Simulation summary

According to PBEsol, PbCdSeTe [P3m1] has a formation energy of -0.3 eV/atom.
According to PBEsol, ordered InAs0.4Sb0.6 [R3m, #160] has a formation energy of -0.1 eV/atom.
At the PBE+U level, Co2AlO4 [Imma] shows a formation energy of -2.1 eV/atom.
At the r2SCAN level, IrCo2Si6 [P-3m1] shows a formation energy of -0.4 eV/atom.
At the LDA level, AlCo6P4 [P-6m2, #187] (remark: doubtful: it includes the strain energy of another functional's geometry) shows a formation energy of -0.7 eV/atom.
At the PBE level, CaPbZr2O6 [P4mm] (remark: doubtful: it includes the strain energy of another functional's geometry) shows a formation energy of -2.8 eV/atom.
According to PBEsol, Pb4Al2TaNbO12 [I4/mmm, #139] (remark: doubtful: it includes the strain energy of another functional's geometry) has a formation energy of -2.3 eV/atom.
At the LDA level, ScSnSe2I [I-4m2, #119] shows a formation energy of -1.0 eV/atom.
According to vdW-DF, KHTa2O6 [R3, #146] (remark: doubtful: it includes the strain energy of another functional's geometry) has a formation energy of -2.4 eV/atom.
At the PBE level, ordered Cd0.25Zn0.75O [P3m1, #156] shows a formation energy of -1.3 eV/atom.
According to PBE+D3, ilmenite cadmium metastannate [R-3, #148] (remark: doubtful: it includes the strain energy of another functional's geometry) has a formation energy of -1.5 eV/atom.
According to PBEsol, Pb3Ge5 [Pmm2, #25] has a formation energy of 0.2 eV/atom.